Within r2SCAN, Hf<sub>4</sub>Ru<sub>7</sub>As<sub>6</sub> [P2<sub>1</sub>/m] is found to have a shear modulus of elasticity of 77 GPa and an E of 202 GPa.